DFT results

[PET-MAD-S 1.6 (machine-learned potential)] hexagonal ordered Sn0.5Ge0.5 (P63mc, No. 186): energy per atom referenced to the P2/c structure = -254.8 meV/atom
[DFT-PBE] LuTaO4 (Pc) (remark: doubtful: it includes the strain energy of another functional's geometry): energy per atom referenced to the P2/c structure = 30.63 meV/atom
[DFT-PBEsol] cubic ordered Si0.5Sn0.5 (Pm-3m, No. 221) (remark: doubtful: it includes the strain energy of another functional's geometry): energy per atom referenced to the P2/c structure = 165.8 meV/atom
[DFT-PBEsol] tetragonal aluminum orthotantalate (AlTaO4) (I41/a, No. 88): energy per atom referenced to the P2/c structure = 35.50 meV/atom
[DFT-PBEsol] M-type yttrium orthotantalate: energy per atom referenced to the P2/c structure = 5.84 meV/atom
[MACE-MPA-0 (machine-learned potential)] ilmenite-type zinc tin trioxide: energy per atom referenced to the P2/c structure = -130.4 meV/atom
[rSCAN] rhombohedral PbSn (R-3m, No. 166) (remark: doubtful: it includes the strain energy of another functional's geometry): energy per atom referenced to the P2/c structure = 6.08 meV/atom